We ran HSE06 on r2SCAN geometries on an In atom (bonded to 6 O; 2.72 Å from the defect) at an O vacancy holding two H (charge +2; as one H on metal and a hydroxyl; the missing O was bonded to 2 In and 1 Ga; nearest metals Ga at 1.8 Å, In at 2.3 Å, In at 2.4 Å, Ga at 3.2 Å and In at 3.4 Å) in low-density amorphous structure of InGaZnO4 at 5.24 grams per cubic centimetre (remark: such values missed their lab check, which had only other elements; a learned potential made the glass) and found that its nuclear quadrupole interaction constant C_Q(¹¹⁵In) is -286 MHz.